DFT results

(0001) face of ruthenium with 25% of its hcp hollows filled by oxygen in a 2×2 superstructure, N atom (bonded to 2 H and C, and to Ru of the surface) of intact adsorbed MeNH2, adsorbate coverage of 0.99 per nm²; r2SCAN+rVV10; r(N-H): 1.02 Å; r(N-C): 1.48 Å; N–Ru(surf) bond length: 2.21 Å; z − z(top heavy atom of the adsorbate-free surface): 1.0 Å
am-HfO2 with a surface F concentration of 6.7 at./nm², N atom (bonded to 2 H and N, and to Hf of the surface; one of 2 alike) of intact adsorbed N2H4, adsorbate coverage of 0.84 per nm²; r2SCAN+rVV10 (remark: one small patch, and a learned potential made the glass; the surface is metastable, as it has a lower form; a bond of the surface opens); r(N-H): 1.02 Å; r(N-N): 1.46 Å; N–Hf(surf) bond length: 2.46 Å; z − z(top heavy atom of the adsorbate-free surface): -0.7 Å
anatase TiO2(001) hydroxylated to 4.7 terminal OH groups/nm², N atom (in H3N2; bonded to H and N, and to Ti of the surface; accepting an H bond from O) of the adsorbed product of the step OH* + N2H4 → NHNH2* + H2O, adsorbate coverage of 0.78 per nm²; r2SCAN+rVV10 (remark: the real surface's full reconstruction is left out; the product may have lower forms); r(N-H): 1.02 Å; r(N-N): 1.41 Å; N–Ti(surf) bond length: 1.97 Å; H···A hydrogen-bond length (accepted from O): 1.53 Å; z − z(top heavy atom of the adsorbate-free surface): 0.1 Å
bare GaN(10-10), surface N atom (bonded to H and 3 Ga; level with the adsorbate-free surface's top heavy atom) beside reacted HCOOH (split into CHO2 (on Ga) and H (on N)), coverage 1.01 per nm²; r2SCAN+rVV10 (remark: other products may be lower); r(N-H): 1.02 Å; d_min(N–Ga): 1.89 Å; d_max(N–Ga): 1.99 Å
β-Si3N4(0001) with 6.0 NH2 and 6.0 NH per nm², surface N atom (bonded to H and Si, and to Zr of the adsorbate; accepting an H bond from N, donating an H bond to N; 0.1 Å above the adsorbate-free surface's top heavy atom) beside the adsorbed product of the step N-H* + Zr(NEtMe)4 → N-Zr(NEtMe)3* + HNEtMe, coverage 0.67 per nm²; r2SCAN+rVV10 (remark: the product may have lower forms); r(N-H): 1.01 Å; r(N-Si): 1.71 Å; nitrogen–zirconium bond distance to the adsorbate: 2.13 Å; H···A hydrogen-bond length (accepted from N): 2.25 Å; H-bond distance between its own H and the accepting N atom: 2.33 Å
pristine AlN(10-10), N atom (in H3N2; bonded to H and N, and to Al of the surface) of the adsorbed product of the step N2H4 → NHNH2* + H* (N2H4 dissociates at a bond to H), adsorbate coverage of 1.08 per nm²; r2SCAN+rVV10 (remark: the product may have lower forms); r(N-H): 1.01 Å; r(N-N): 1.47 Å; N–Al(surf) bond length: 1.89 Å; z − z(top heavy atom of the adsorbate-free surface): 1.8 Å